First-principles data

crystal  space group  case  functional  remark  electron band mass [m₀]  experimental value
triclinic SnCd2ZnSe4  P1  -  SCAN  -  0.52  -
orthorhombic Sb2S3  -  +0.75% shear strain between [001] and [010]  LDA  -  0.40  -
Sn4Hg2S3Te3  Pm  at 2 GPa  r2SCAN+rVV10  -  0.17  -
tetragonal Ba2MoO5  I4mm  -  PBEsol  -  2.14  -
rhombohedral BaSrSbCl  R3m  -  r²SCAN  -  0.45  -
monoclinic C6H12  P21/c  -  rVV10  -  2.11  -
C6H14Te5  C2  at 3 GPa  r2SCAN+D3(BJ)  doubtful  0.69  -
ZrSnS2Se2  P3m1  -1.2% biaxial strain in the (0001) plane  GLLB-SC  -  0.44  -
orthorhombic Pb4SSeTe2  Imma  +1.5% shear strain between [010] and [001]  r²SCAN  -  0.15  -
C6H2B2Cl2Se4  P-1  -  PBEsol+D3(BJ)  doubtful  1.53  -
triclinic Mg3ZnCd2S4Se2  P1  -  AM05  -  0.19  -
rhombohedral SiI3  R-3  -  rev-vdW-DF2  -  0.91  -
monoclinic Na4GaCl5  C2/m  -  PBEsol  doubtful  1.28  -
triclinic C8H12O4  P-1  -  rVV10  doubtful  4.95  -
monoclinic Mg3Cd2Zn3O8  Cm  at 12 GPa  PBEsol  -  0.22  -
scheelite SrWO4  -  -  vdW-DF  -  2.60  -
TiO2(B)  C2/m  +0.5% uniaxial strain along [100]  r²SCAN  -  2.13  unstrained TiO2 (anatase, I41/amd): electron mass 1 m_e (approximate)
orthorhombic RbHg2GaTe4  I222  on the lattice of RbHg2InTe4  HSE06  -  0.24  -
monoclinic Mg2Cd8S6TeSe3  Pm  at 4 GPa  TASK  -  0.22  -
monoclinic CsK2TlCl4  P2/m  +1.5% biaxial strain in the (010) plane, other dimensions held  r²SCAN  -  0.72  -
triclinic C5H16N2O10P2  P-1  at 2 GPa  LDA  doubtful  8.10  -
orthorhombic Y4S3O4  Amm2  at 4.5 GPa  r²SCAN  -  0.37  -
tetragonal NbF5  P4/n  at 6 GPa  HSE06+D3  -  2.35  -
Sr2BiAsO2Te3  Cm  -  PBEsol  -  0.32  -
C5H13N3O3  P-1  -2% biaxial strain in the (001) plane  r2SCAN+D3(BJ)  doubtful  7.69  -
Ca3GeO5  P-43m  on the lattice of Sr3GeO5  AK13  -  0.78  -
monoclinic C2H8MgN2O4S2  P21/c  at 8 GPa  rVV10  -  1.14  -
tetragonal MgSbAlTe4  I-4  -  HSE06  -  0.43  -
KAuCl4  C2/c  -  LDA  doubtful  4.35  -
trigonal ZrSe2O6  P-3m1  +1.5% biaxial strain in the (0001) plane  rev-vdW-DF2  doubtful  0.82  -
Bi2InSbTe6  Pm  -  TASK  -  0.24  -
monoclinic SrMgO4  C2  -  mBJ  doubtful  2.26  -